Relaxed structures from a DFT study of these cases:
- C on Si's site with added H near the interface of Si4O5N2 on Si(001)
- C on Si's site near the interface of Si4O5N2 on Si(001)

They can include metastable forms and reference structures, such as a clean host or a free molecule. Learned potentials proposed many of the starting structures, and made any amorphous part.

A periodic cell (CH7N22O54Si153, charge +1), relaxed in r2SCAN:
237
Lattice="11.5491 0 0 0 11.5491 0 -0.5436 -0.5228 28.8671" pbc="T T T"
O 10.916 7.294 0.167
O 3.303 11.326 0.331
O 0.394 11.35 0.307
Si 10.3 11.42 0.496
Si 2.196 3.554 0.648
Si 9.3 3.845 0.568
O 5.146 6.023 0.595
Si 4.947 11.251 0.621
Si 4.569 7.535 0.654
Si 5.196 3.279 0.821
Si 9.47 7.446 1.002
Si 2.267 7.586 1.013
Si 1.844 11.351 1.124
Si 9.556 1.79 1.812
O 5.54 8.068 1.852
Si 5.464 5.231 2.036
Si 1.786 5.522 2.022
Si 9.546 9.579 1.956
Si 5.481 1.456 2.137
Si 1.83 1.829 2.236
Si 9.373 5.516 2.231
Si 5.526 9.662 2.287
Si 1.811 9.419 2.38
Si 7.577 1.722 3.263
Si 11.342 1.861 3.417
Si 7.382 5.604 3.416
Si 11.393 5.554 3.434
Si 7.61 9.652 3.387
Si 3.64 5.559 3.506
Si 11.328 9.454 3.514
Si 3.69 1.725 3.63
Si 3.68 9.566 3.74
Si 7.479 3.651 4.737
Si 7.482 7.609 4.702
Si 7.568 -0.065 4.816
Si 11.338 7.498 4.815
Si 11.346 11.448 4.786
Si 3.684 3.686 4.917
Si 11.356 3.701 4.877
Si 3.686 7.513 4.873
Si 3.629 11.449 5.051
Si 9.386 7.529 6.139
Si 9.457 -0.105 6.196
Si 1.732 3.683 6.243
Si 5.628 3.674 6.22
Si 9.383 3.7 6.184
Si 1.721 7.532 6.184
Si 5.627 7.556 6.186
Si 5.644 11.428 6.221
Si 1.653 -0.111 6.25
Si 1.694 9.477 7.526
Si 9.404 9.478 7.51
Si 1.712 1.778 7.617
Si 5.608 1.767 7.596
Si 9.409 1.782 7.591
Si 1.73 5.632 7.583
Si 5.631 5.628 7.555
Si 9.374 5.639 7.562
Si 5.602 9.484 7.551
Si 3.669 1.755 8.93
Si 11.342 1.803 8.946
Si 3.686 5.633 8.922
Si 11.33 5.612 8.918
Si 3.63 9.499 8.863
Si 7.507 9.491 8.933
Si 11.333 9.49 8.879
Si 7.492 1.742 8.981
Si 7.489 5.645 8.987
Si 3.657 7.609 10.25
Si 11.291 7.59 10.234
Si 3.659 -0.176 10.284
Si 11.29 -0.154 10.272
Si -0.181 3.697 10.316
Si 3.682 3.679 10.269
Si 7.506 3.68 10.29
Si 7.448 7.609 10.332
Si 7.444 -0.185 10.377
Si 1.724 -0.088 11.618
Si 9.426 3.646 11.627
Si 5.589 3.676 11.642
Si 1.71 7.49 11.583
Si 9.412 7.607 11.631
Si 9.41 -0.136 11.693
Si 1.78 3.662 11.652
Si 5.503 7.705 11.717
Si 5.488 11.331 11.778
Si 1.311 9.474 12.711
Si 9.475 5.619 12.845
Si 5.533 5.688 12.851
Si 5.561 1.754 13.033
Si 1.761 5.588 12.992
Si 1.756 1.762 13.092
Si 9.441 1.774 13.078
Si 9.358 9.504 13.054
Si 5.449 9.51 13.374
Si 7.515 5.79 14.042
H 3.081 9.411 14.192
Si -0.218 5.453 14.25
Si 3.72 5.731 14.325
Si 7.479 1.732 14.402
Si -0.249 9.433 14.425
Si -0.173 1.733 14.455
Si 3.701 1.695 14.465
Si 7.521 9.633 14.566
C 4.034 9.443 14.769
Si 7.339 3.878 15.289
Si -0.083 7.373 15.528
Si 7.583 7.548 15.605
Si 3.643 3.791 15.728
Si -0.142 -0.209 15.815
Si -0.237 3.646 15.849
Si 3.877 7.688 15.789
Si 3.854 11.168 15.755
Si 7.663 -0.005 16.082
Si 9.083 3.873 16.749
Si 5.63 4.472 16.8
Si 9.537 7.093 16.794
H 2.028 1.506 16.939
Si 5.815 6.837 16.95
Si 1.805 6.994 16.87
Si 1.862 0.009 16.982
Si 1.772 4.411 17.045
Si 5.63 -0.086 17.329
N 9.311 5.439 17.412
Si 9.715 -0.045 17.486
O 8.313 2.765 17.761
O 1.425 7.885 18.201
O 6.049 3.954 18.335
O 5.423 10.082 18.25
N 5.656 1.337 18.399
N 9.809 7.634 18.43
O 10.258 1.126 18.521
O 2.015 3.729 18.524
O 6.303 6.984 18.51
O 9.505 10.227 18.461
Si 6.91 2.595 18.589
Si 9.719 6.003 18.957
Si 1.875 -0.081 19.345
Si 9.411 8.936 19.438
O 11.147 5.424 19.453
N 3.59 -0.119 19.604
O 3.448 8.652 19.582
Si 4.461 9.923 19.581
Si 1.836 8.37 19.687
Si 4.559 1.312 19.782
N 1.077 1.478 19.891
Si 7.155 7.062 19.896
Si 10.9 1.324 20.022
Si 1.952 3.036 20.001
N 7.821 8.662 20.021
O 7.42 2.304 20.085
N 8.498 5.919 20.124
N 1.211 9.981 20.06
N 3.507 2.518 20.551
O 1.371 7.086 20.649
O 7.582 -0.308 20.799
Si 0.461 5.686 20.811
O 10.392 9.03 20.776
O 5.435 9.698 20.849
O 10.639 -0.003 20.895
O 10.182 2.503 20.882
H 6.154 6.833 20.937
O 1.343 4.279 20.953
Si 7.044 9.74 21.086
Si 7.072 1.179 21.225
Si -0.076 10.195 21.189
N 5.39 1.154 21.331
Si 9.03 5.643 21.735
N 10.769 5.867 22.026
H 2.918 0.524 22.073
Si 3.902 1.609 22.065
O 8.647 4.149 22.215
Si 9.285 2.669 22.253
O 8.027 1.649 22.438
O 8.111 6.692 22.557
O 7.356 9.272 22.616
O 0.557 10.382 22.676
Si 7.249 7.816 23.327
O 5.658 7.44 23.368
O 3.972 2.044 23.636
O 10.205 2.444 23.55
Si 10.974 6.163 23.72
H 1.242 4.698 23.758
O 10.815 7.748 24.071
Si 1.024 10.896 24.172
H 7.084 4.374 24.34
N 0.872 5.461 24.311
O 3.239 8.095 24.337
O 2.533 -0.064 24.363
O 9.656 5.536 24.454
O 0.073 0.561 24.64
Si 4.719 7.516 24.687
Si 3.598 1.043 24.91
Si 10.499 1.674 24.939
N 7.849 7.746 24.929
N 0.889 9.489 25.13
N 7.119 4.949 25.17
Si 8.395 6.081 25.321
Si 10.916 8.759 25.345
O 4.929 0.276 25.423
O 4.611 6.028 25.366
O 9.799 9.92 25.431
Si 2.208 8.504 25.543
O 9.215 0.928 25.588
N 5.389 8.618 25.828
O 10.998 2.798 25.976
Si 1.356 5.552 25.968
Si 7.07 8.832 26.041
N 7.281 10.554 26.027
O 3.039 1.957 26.123
Si 5.74 5.145 26.163
O 1.817 7.08 26.217
Si 8.909 11.024 26.235
O 2.484 4.474 26.399
Si 5.942 -0.078 26.657
O 10.885 7.918 26.722
O 2.968 9.381 26.658
N 5.103 3.674 26.794
N 8.877 6.151 26.948
Si 3.409 3.288 27.01
N 0.013 5.26 27.015
Si 4.462 9.102 27.175
O 6.502 1.299 27.308
Si -0.393 3.621 27.349
O 6.296 6.035 27.417
Si 10.465 6.514 27.428
O 7.464 8.381 27.559
O 9.233 11.027 27.831
Si 6.085 2.754 27.926
Si 7.63 6.793 27.946
N 5.105 10.542 27.885
O 0.722 2.826 28.197
O 4.382 7.895 28.231
O 9.896 3.601 28.331
O 7.433 3.454 28.482
H 1.203 7.311 28.527
N 3.191 2.982 28.728

A periodic cell (CH7N22O54Si153, charge +1), relaxed in r2SCAN:
237
Lattice="11.5491 0 0 0 11.5491 0 -0.5436 -0.5228 28.8671" pbc="T T T"
O 10.914 7.292 0.162
O 3.313 11.332 0.338
O 0.405 11.357 0.31
Si 10.31 11.42 0.504
Si 9.302 3.844 0.572
O 5.165 6.027 0.604
Si 4.957 11.256 0.631
Si 2.199 3.557 0.655
Si 4.584 7.537 0.662
Si 5.198 3.285 0.827
Si 9.472 7.449 1.005
Si 2.282 7.586 1.022
Si 1.854 11.356 1.131
Si 9.57 1.793 1.819
O 5.565 8.075 1.85
Si 5.48 5.234 2.046
Si 1.8 5.525 2.032
Si 9.562 9.58 1.964
Si 5.497 1.464 2.144
Si 1.845 1.833 2.244
Si 9.386 5.518 2.233
Si 5.546 9.667 2.293
Si 1.827 9.423 2.384
Si 7.597 1.729 3.277
Si 11.358 1.867 3.424
Si 7.403 5.604 3.432
Si 11.408 5.561 3.439
Si 7.63 9.656 3.398
Si 3.658 5.563 3.515
Si 11.346 9.457 3.519
Si 3.708 1.732 3.639
Si 3.699 9.571 3.744
Si 7.513 7.614 4.716
Si 7.598 -0.062 4.829
Si 7.519 3.655 4.761
Si 11.364 7.503 4.822
Si 11.371 11.451 4.789
Si 3.712 3.693 4.93
Si 11.382 3.709 4.88
Si 3.71 7.519 4.88
Si 3.653 11.453 5.056
Si 9.492 -0.102 6.208
Si 1.755 3.692 6.249
Si 5.66 3.68 6.232
Si 9.431 3.708 6.215
Si 1.746 7.543 6.193
Si 9.42 7.54 6.156
Si 5.653 7.564 6.192
Si 5.67 11.432 6.226
Si 1.678 -0.107 6.256
Si 1.722 9.486 7.541
Si 9.461 9.487 7.532
Si 1.736 1.785 7.617
Si 5.643 1.769 7.603
Si 9.476 1.778 7.612
Si 1.757 5.642 7.588
Si 5.667 5.64 7.564
Si 9.437 5.658 7.588
Si 5.631 9.491 7.559
Si 3.692 1.762 8.919
Si 3.713 5.646 8.918
Si -0.168 9.501 8.923
Si 3.662 9.51 8.874
Si 7.548 9.501 8.925
Si 7.542 1.747 8.972
Si -0.147 1.768 8.996
Si -0.16 5.664 8.968
Si 7.535 5.66 8.987
Si 3.674 -0.153 10.285
Si -0.154 3.705 10.303
Si 3.698 3.688 10.253
Si 7.54 3.686 10.276
Si -0.123 7.635 10.326
Si 3.679 7.611 10.254
Si 7.529 7.625 10.329
Si -0.124 -0.177 10.369
Si 7.524 -0.175 10.366
Si 9.453 3.65 11.617
Si 1.792 3.669 11.636
Si 5.613 3.681 11.612
Si 9.488 7.637 11.642
Si 5.539 -0.169 11.707
Si 9.478 -0.14 11.699
Si 1.823 7.626 11.72
Si 5.555 7.719 11.659
Si 1.84 -0.196 11.76
Si 9.503 5.626 12.825
Si 5.566 5.7 12.799
Si 1.773 5.611 12.943
Si 5.565 1.771 13.019
Si 1.768 1.77 13.061
Si 9.448 1.779 13.071
Si 9.491 9.517 13.086
Si 5.427 9.558 13.246
Si 2.092 9.479 13.26
Si 7.532 5.792 14.007
Si -0.195 5.445 14.236
Si 3.727 5.715 14.246
Si -0.164 1.714 14.437
Si 3.682 1.742 14.438
Si 7.475 1.744 14.392
Si -0.045 9.472 14.414
C 3.797 9.504 14.456
Si 7.529 9.661 14.513
Si 7.304 3.899 15.268
Si -0.22 7.396 15.484
Si 7.545 7.572 15.545
Si 3.999 7.796 15.463
Si 3.762 11.17 15.636
Si 3.617 3.829 15.722
Si -0.17 -0.207 15.835
Si -0.291 3.618 15.821
Si 7.629 -0.006 16.064
H 2.686 7.6 16.358
Si 9.034 3.867 16.735
Si 5.589 4.5 16.786
Si 9.441 7.084 16.783
Si 5.8 6.881 16.904
Si 1.831 0.027 16.976
H 2.055 1.515 16.98
Si 1.695 4.307 17.049
Si 1.368 6.791 17.025
Si 5.569 -0.105 17.263
N 9.276 5.428 17.411
Si 9.672 -0.038 17.483
O 8.259 2.753 17.733
O 5.356 10.069 18.195
O 6.008 3.958 18.31
O 1.307 7.807 18.278
N 5.592 1.321 18.358
N 9.759 7.633 18.409
O 10.206 1.13 18.531
O 1.983 3.672 18.528
O 6.298 7.012 18.462
O 9.479 10.228 18.459
Si 6.852 2.581 18.555
Si 9.691 6.004 18.95
Si 1.84 -0.103 19.34
O 11.139 5.457 19.442
Si 9.379 8.935 19.427
O 3.397 8.632 19.528
Si 4.42 9.904 19.541
N 3.552 -0.143 19.596
Si 1.796 8.349 19.733
Si 4.519 1.289 19.764
N 1.036 1.447 19.9
Si 7.13 7.06 19.872
Si 10.856 1.307 20.027
O 7.367 2.288 20.05
Si 1.912 2.998 20.014
N 7.792 8.656 20.012
N 8.472 5.915 20.116
N 1.181 9.961 20.072
N 3.47 2.491 20.55
O 1.365 7.066 20.706
O 7.546 -0.321 20.777
Si 0.433 5.672 20.827
O 10.366 9.011 20.765
O 5.399 9.669 20.801
O 10.593 -0.023 20.896
O 10.152 2.493 20.889
O 1.301 4.254 20.946
H 6.111 6.814 20.892
Si 7.004 9.731 21.069
Si 7.038 1.168 21.2
Si -0.114 10.183 21.196
N 5.358 1.129 21.308
Si 8.995 5.639 21.732
N 10.735 5.853 22.025
H 2.896 0.494 22.073
Si 3.878 1.582 22.06
O 8.607 4.144 22.205
Si 9.247 2.665 22.255
O 7.989 1.643 22.413
O 8.076 6.697 22.539
O 7.309 9.27 22.602
O 0.529 10.374 22.676
Si 7.219 7.817 23.324
O 5.632 7.433 23.367
O 3.958 2.027 23.625
O 10.158 2.445 23.559
Si 10.952 6.159 23.72
H 1.176 4.651 23.779
O 10.805 7.745 24.066
Si 1.006 10.896 24.171
H 7.066 4.376 24.342
N 0.853 5.453 24.304
O 3.225 8.103 24.337
O 2.516 -0.066 24.365
O 9.627 5.536 24.442
O 0.055 0.567 24.62
Si 4.702 7.518 24.693
Si 3.587 1.038 24.912
Si 10.483 1.675 24.944
N 7.832 7.751 24.921
N 0.875 9.49 25.129
N 7.1 4.956 25.169
Si 8.376 6.086 25.322
Si 10.903 8.757 25.343
O 4.918 0.271 25.421
O 4.594 6.034 25.377
O 9.787 9.919 25.427
Si 2.195 8.508 25.546
O 9.209 0.927 25.605
N 5.376 8.624 25.827
O 11.003 2.796 25.972
Si 1.344 5.549 25.963
Si 7.058 8.836 26.04
N 7.274 10.557 26.028
O 3.034 1.959 26.12
Si 5.726 5.15 26.17
O 1.801 7.078 26.204
Si 8.902 11.019 26.246
O 2.473 4.47 26.392
Si 5.934 -0.075 26.658
O 10.877 7.915 26.717
O 2.955 9.378 26.664
N 5.096 3.677 26.796
N 8.868 6.155 26.944
Si 3.402 3.29 27.012
N 0.003 5.257 27.011
Si 4.452 9.106 27.18
O 6.492 1.305 27.303
Si -0.395 3.618 27.351
O 6.291 6.04 27.418
Si 10.457 6.512 27.426
O 7.458 8.384 27.555
O 9.236 11.014 27.838
Si 6.081 2.759 27.93
N 5.1 10.546 27.886
Si 7.625 6.797 27.95
O 0.722 2.832 28.203
O 4.381 7.895 28.232
O 9.888 3.594 28.321
O 7.431 3.453 28.487
H 1.217 7.305 28.533
N 3.192 2.987 28.73

A periodic cell (CH7N22O54Si153, charge +1), relaxed in r2SCAN:
237
Lattice="11.5491 0 0 0 11.5491 0 -0.5436 -0.5228 28.8671" pbc="T T T"
O 10.916 7.292 0.165
O 3.309 11.332 0.337
O 0.401 11.356 0.311
Si 10.306 11.42 0.504
Si 9.302 3.843 0.573
O 5.16 6.026 0.606
Si 4.952 11.255 0.63
Si 2.198 3.555 0.652
Si 4.579 7.536 0.664
Si 5.197 3.283 0.826
Si 9.473 7.446 1.006
Si 2.276 7.585 1.022
Si 1.85 11.355 1.131
Si 9.565 1.791 1.82
O 5.555 8.074 1.855
Si 5.475 5.232 2.048
Si 1.794 5.522 2.032
Si 9.556 9.58 1.963
Si 5.491 1.462 2.145
Si 1.839 1.832 2.244
Si 9.382 5.516 2.236
Si 5.539 9.667 2.293
Si 1.821 9.423 2.384
Si 7.59 1.727 3.278
Si 11.352 1.865 3.425
Si 7.398 5.603 3.433
Si 11.402 5.558 3.443
Si 7.623 9.656 3.396
Si 3.651 5.561 3.516
Si 11.34 9.459 3.518
Si 3.701 1.731 3.639
Si 3.691 9.572 3.745
Si 7.503 7.616 4.714
Si 7.588 -0.064 4.829
Si 7.51 3.653 4.763
Si 11.355 7.505 4.821
Si 11.363 11.45 4.792
Si 3.702 3.69 4.932
Si 11.371 3.705 4.885
Si 3.7 7.519 4.88
Si 3.643 11.453 5.058
Si 9.48 -0.105 6.21
Si 5.65 3.678 6.234
Si 9.419 3.703 6.22
Si 1.736 7.544 6.193
Si 9.409 7.546 6.153
Si 5.643 7.565 6.191
Si 5.66 11.43 6.227
Si 1.668 -0.109 6.26
Si 1.744 3.688 6.253
Si 1.71 9.484 7.545
Si 9.446 9.487 7.538
Si 1.723 1.782 7.624
Si 5.632 1.766 7.605
Si 9.458 1.77 7.62
Si 1.743 5.641 7.586
Si 5.655 5.64 7.562
Si 9.423 5.662 7.579
Si 5.618 9.49 7.562
Si 3.682 1.755 8.924
Si 3.699 5.649 8.914
Si 3.649 9.504 8.879
Si 7.531 9.502 8.933
Si 11.368 9.498 8.927
Si 7.522 1.739 8.984
Si -0.163 1.761 9.002
Si 7.525 5.668 8.98
Si 11.369 5.67 8.96
Si 3.686 3.688 10.243
Si 3.661 -0.161 10.293
Si -0.188 3.71 10.288
Si 7.541 3.695 10.265
Si -0.142 7.631 10.329
Si 3.66 7.606 10.261
Si 7.509 7.625 10.334
Si -0.141 -0.184 10.381
Si 7.496 -0.183 10.388
Si 1.763 3.694 11.6
Si 5.612 3.715 11.589
Si 9.438 3.659 11.632
Si 9.467 7.635 11.643
Si 9.459 -0.147 11.71
Si 1.803 7.614 11.724
Si 5.534 7.71 11.669
Si 5.502 11.335 11.744
Si 1.833 11.326 11.771
Si 9.486 5.637 12.841
Si 5.55 5.705 12.826
Si 1.752 5.6 12.948
Si 1.694 1.785 13.008
Si 5.61 1.785 12.964
Si 9.44 1.776 13.077
Si 9.457 9.51 13.09
Si 2.051 9.447 13.287
Si 5.374 9.499 13.305
Si 7.52 5.809 14.031
Si 3.663 2.089 14.227
Si -0.209 5.467 14.245
Si 3.701 5.718 14.257
Si 7.469 1.747 14.405
Si -0.09 9.438 14.416
Si -0.18 1.736 14.463
C 3.735 9.373 14.508
Si 7.501 9.628 14.525
H 3.75 0.617 14.941
Si 7.319 3.9 15.271
Si -0.133 7.387 15.534
Si 7.547 7.566 15.6
Si 3.745 7.648 15.678
Si -0.185 -0.22 15.818
Si -0.268 3.653 15.835
Si 3.609 3.887 15.763
Si 3.736 10.807 15.817
Si 7.63 -0.028 16.055
Si 9.053 3.874 16.735
Si 5.621 4.501 16.788
Si 9.492 7.093 16.79
H 2.221 1.409 16.885
Si 5.759 6.877 16.919
Si 1.729 6.968 16.866
Si 1.801 -0.035 16.995
Si 1.7 4.42 17.057
Si 5.616 -0.16 17.315
N 9.27 5.435 17.409
Si 9.676 -0.047 17.486
O 8.273 2.747 17.722
O 1.422 7.886 18.196
O 6.01 3.931 18.31
O 5.4 10.043 18.274
N 5.606 1.297 18.35
N 9.782 7.628 18.428
O 10.213 1.122 18.528
Si 6.869 2.566 18.544
O 1.983 3.701 18.51
O 6.259 6.996 18.487
O 9.471 10.221 18.46
Si 9.686 5.996 18.952
Si 1.844 -0.101 19.355
O 11.113 5.409 19.446
Si 9.38 8.928 19.435
N 3.56 -0.146 19.597
O 3.424 8.629 19.615
Si 4.434 9.899 19.608
Si 1.81 8.352 19.692
Si 4.526 1.289 19.759
N 1.046 1.458 19.882
Si 7.116 7.055 19.877
Si 10.865 1.312 20.023
O 7.383 2.268 20.037
Si 1.922 3.017 19.991
N 7.788 8.652 20.015
N 8.463 5.913 20.116
N 1.18 9.964 20.061
N 3.479 2.497 20.531
O 1.34 7.066 20.643
O 7.561 -0.324 20.789
Si 0.428 5.668 20.806
O 10.358 9.022 20.776
O 10.612 -0.014 20.898
O 10.158 2.495 20.884
O 1.313 4.26 20.939
H 6.115 6.82 20.917
O 5.411 9.688 20.872
Si 7.024 9.728 21.091
Si 7.047 1.165 21.2
Si -0.107 10.183 21.194
N 5.365 1.137 21.302
Si 9.001 5.639 21.728
N 10.742 5.856 22.02
H 2.895 0.51 22.064
Si 3.883 1.593 22.051
O 8.617 4.144 22.205
Si 9.256 2.665 22.252
O 7.993 1.649 22.413
O 8.088 6.69 22.551
O 7.351 9.269 22.618
O 0.539 10.374 22.674
Si 7.237 7.814 23.333
O 5.646 7.443 23.37
O 3.965 2.029 23.619
O 10.168 2.438 23.554
Si 10.957 6.159 23.715
H 1.213 4.681 23.76
O 10.805 7.745 24.064
Si 1.012 10.893 24.169
H 7.075 4.371 24.344
N 0.858 5.457 24.304
O 3.232 8.099 24.338
O 2.522 -0.066 24.359
O 9.64 5.533 24.449
O 0.061 0.563 24.625
Si 4.71 7.518 24.692
Si 3.593 1.038 24.906
Si 10.487 1.671 24.941
N 7.84 7.744 24.931
N 0.88 9.487 25.127
N 7.109 4.949 25.172
Si 8.385 6.079 25.326
Si 10.907 8.754 25.341
O 4.923 0.271 25.419
O 4.604 6.03 25.371
O 9.792 9.917 25.43
Si 2.199 8.504 25.545
O 9.209 0.924 25.598
N 5.381 8.62 25.832
O 10.998 2.795 25.973
Si 1.348 5.548 25.963
Si 7.063 8.831 26.046
N 7.276 10.553 26.031
O 3.038 1.959 26.115
Si 5.732 5.147 26.169
O 1.808 7.077 26.209
Si 8.904 11.018 26.244
O 2.477 4.47 26.391
Si 5.936 -0.078 26.658
O 10.88 7.911 26.716
O 2.959 9.377 26.662
N 5.099 3.675 26.796
N 8.872 6.148 26.95
Si 3.405 3.288 27.009
N 0.007 5.255 27.011
Si 4.455 9.104 27.181
O 6.493 1.302 27.304
Si -0.395 3.616 27.35
O 6.293 6.037 27.419
Si 10.461 6.51 27.428
O 7.462 8.38 27.562
O 9.235 11.018 27.837
Si 6.082 2.756 27.93
N 5.1 10.544 27.886
Si 7.628 6.792 27.953
O 0.724 2.828 28.199
O 4.379 7.895 28.236
O 9.893 3.594 28.328
O 7.433 3.451 28.486
H 1.213 7.304 28.533
N 3.192 2.984 28.728

A periodic cell (CH7N22O54Si153, net moment 1 μB), relaxed in r2SCAN:
237
Lattice="11.5491 0 0 0 11.5491 0 -0.5436 -0.5228 28.8671" pbc="T T T"
O 10.909 7.288 0.159
O 3.311 11.326 0.34
O 0.402 11.351 0.311
Si 10.307 11.414 0.509
Si 9.299 3.84 0.572
O 5.159 6.024 0.604
Si 4.955 11.254 0.633
Si 2.195 3.554 0.652
Si 4.58 7.535 0.663
Si 5.193 3.282 0.824
Si 9.469 7.445 1.005
Si 2.279 7.582 1.027
Si 1.852 11.351 1.134
Si 9.569 1.788 1.821
O 5.567 8.073 1.844
Si 5.477 5.229 2.047
Si 1.8 5.519 2.035
Si 9.561 9.575 1.97
Si 5.496 1.462 2.143
Si 1.843 1.829 2.244
Si 9.384 5.514 2.233
Si 5.547 9.664 2.295
Si 1.827 9.42 2.39
Si 7.596 1.722 3.28
Si 11.358 1.86 3.428
Si 7.401 5.596 3.433
Si 11.406 5.553 3.442
Si 7.629 9.649 3.403
Si 3.658 5.556 3.519
Si 11.347 9.451 3.525
Si 3.707 1.726 3.641
Si 3.701 9.565 3.748
Si 7.513 7.606 4.72
Si 7.599 -0.069 4.834
Si 7.519 3.648 4.765
Si 11.366 7.496 4.827
Si 11.373 11.445 4.796
Si 3.713 3.685 4.935
Si 11.382 3.701 4.885
Si 3.712 7.512 4.887
Si 3.656 11.447 5.061
Si 9.492 -0.11 6.215
Si 5.662 3.671 6.238
Si 9.432 3.698 6.221
Si 1.748 7.534 6.199
Si 9.422 7.532 6.159
Si 5.657 7.555 6.199
Si 5.673 11.425 6.234
Si 1.756 3.682 6.255
Si 1.681 11.434 6.263
Si 1.727 9.477 7.548
Si 9.464 9.476 7.539
Si 1.739 1.776 7.627
Si 5.647 1.762 7.612
Si 9.475 1.769 7.622
Si 1.76 5.631 7.594
Si 5.673 5.629 7.573
Si 9.441 5.649 7.59
Si 5.635 9.482 7.567
Si 3.698 1.751 8.93
Si 3.716 5.636 8.924
Si -0.165 9.488 8.93
Si 3.666 9.498 8.884
Si 7.552 9.491 8.935
Si 7.543 1.737 8.988
Si -0.147 1.758 9.005
Si 7.545 5.65 8.993
Si -0.159 5.655 8.973
Si 3.684 -0.166 10.297
Si -0.15 3.696 10.309
Si 3.707 3.679 10.261
Si 7.554 3.68 10.291
Si -0.117 7.622 10.336
Si 3.681 7.597 10.262
Si 7.532 7.612 10.338
Si 7.526 -0.189 10.381
Si -0.12 11.359 10.377
Si 9.467 3.644 11.641
Si 1.797 3.664 11.636
Si 5.625 3.684 11.621
Si 9.491 7.63 11.649
Si 5.544 -0.21 11.729
Si 9.484 -0.152 11.711
Si 1.827 7.607 11.732
Si 5.557 7.692 11.667
Si 1.844 11.333 11.764
Si 9.508 5.628 12.843
Si 5.551 5.691 12.836
Si 1.782 1.76 13.05
Si 5.595 1.758 12.998
Si 1.785 5.591 12.96
Si 9.479 1.764 13.094
Si 9.487 9.508 13.099
Si 2.091 9.461 13.271
Si 5.398 9.503 13.275
Si 7.534 5.797 14.023
Si -0.186 5.466 14.247
Si 3.717 5.705 14.297
Si 3.713 1.743 14.396
Si 7.492 1.734 14.393
Si -0.049 9.446 14.421
Si -0.122 1.724 14.466
C 3.773 9.447 14.453
Si 7.517 9.629 14.519
Si 7.324 3.89 15.266
Si -0.108 7.388 15.535
Si 3.807 11.16 15.51
Si 7.555 7.558 15.585
Si 3.631 3.78 15.719
Si 3.756 7.716 15.659
Si -0.121 -0.218 15.842
Si -0.246 3.646 15.833
Si 7.639 -0.025 16.058
Si 9.061 3.866 16.727
Si 5.598 4.492 16.768
Si 9.504 7.089 16.775
Si 5.746 6.878 16.888
Si 1.76 6.953 16.861
Si 1.891 -0.194 17.003
Si 1.749 4.392 17.03
Si 5.557 -0.114 17.233
H 2.449 1.236 17.167
H 2.353 9.919 17.317
N 9.283 5.431 17.402
Si 9.699 -0.045 17.479
O 8.271 2.75 17.724
O 1.402 7.772 18.245
O 5.318 10.076 18.182
N 5.587 1.314 18.334
O 6.014 3.949 18.299
N 9.781 7.628 18.419
O 10.206 1.129 18.538
Si 6.856 2.574 18.531
O 1.97 3.713 18.52
O 6.255 6.996 18.46
O 9.493 10.226 18.462
Si 9.687 5.998 18.943
Si 1.793 -0.08 19.386
Si 9.376 8.928 19.421
O 11.109 5.417 19.459
Si 4.399 9.916 19.54
N 3.519 -0.131 19.58
O 3.406 8.631 19.603
Si 4.503 1.296 19.731
Si 1.798 8.34 19.701
Si 7.107 7.06 19.846
N 1.023 1.485 19.927
Si 10.845 1.319 20.034
O 7.363 2.279 20.032
Si 1.908 3.033 19.998
N 7.778 8.657 19.986
N 8.456 5.92 20.106
N 1.164 9.95 20.082
N 3.467 2.506 20.53
O 1.33 7.079 20.696
O 7.557 -0.317 20.779
Si 0.421 5.68 20.815
O 10.331 9.017 20.784
O 5.399 9.708 20.793
O 10.6 -0.015 20.905
O 10.124 2.495 20.895
H 6.111 6.829 20.894
O 1.309 4.276 20.957
Si 7.002 9.735 21.049
Si 7.024 1.168 21.182
Si -0.13 10.173 21.196
N 5.344 1.126 21.282
Si 8.984 5.643 21.717
Si 3.869 1.59 22.032
N 10.723 5.856 22.024
H 2.877 0.511 22.058
O 8.592 4.153 22.211
Si 9.219 2.669 22.254
O 7.953 1.656 22.411
O 8.073 6.691 22.549
O 7.304 9.267 22.585
O 0.509 10.367 22.685
Si 7.214 7.819 23.312
O 5.625 7.436 23.367
O 3.958 2.022 23.606
O 10.127 2.439 23.562
H 1.228 4.713 23.738
Si 10.943 6.161 23.711
O 10.793 7.748 24.067
Si 0.994 10.896 24.167
H 7.057 4.392 24.331
N 0.845 5.461 24.303
O 3.217 8.102 24.34
O 2.506 -0.064 24.359
O 9.63 5.538 24.454
O 0.046 0.568 24.624
Si 4.696 7.52 24.691
Si 3.583 1.04 24.893
Si 10.47 1.675 24.942
N 7.823 7.755 24.915
N 0.869 9.492 25.134
N 7.096 4.959 25.167
Si 8.371 6.091 25.316
Si 10.897 8.757 25.341
O 4.909 0.269 25.416
O 4.589 6.035 25.376
O 9.78 9.919 25.432
Si 2.187 8.508 25.549
O 9.202 0.926 25.616
N 5.369 8.625 25.827
O 10.993 2.796 25.971
Si 1.338 5.55 25.959
Si 7.051 8.836 26.036
N 7.267 10.557 26.028
O 3.033 1.965 26.104
Si 5.723 5.152 26.168
O 1.798 7.079 26.211
Si 8.895 11.017 26.252
O 2.468 4.473 26.391
Si 5.924 -0.076 26.653
O 10.872 7.915 26.717
O 2.949 9.379 26.666
N 5.092 3.678 26.794
N 8.86 6.159 26.941
Si 3.398 3.289 27.005
N -0.003 5.257 27.005
Si 4.446 9.105 27.181
O 6.482 1.305 27.297
Si -0.401 3.618 27.347
O 6.285 6.039 27.419
Si 10.45 6.511 27.422
O 7.45 8.384 27.553
O 9.228 11.006 27.844
Si 6.075 2.758 27.928
Si 7.62 6.798 27.95
N 5.094 10.545 27.884
O 0.717 2.833 28.2
O 4.373 7.893 28.23
O 9.884 3.596 28.32
O 7.429 3.447 28.485
H 1.213 7.299 28.539
N 3.187 2.981 28.723
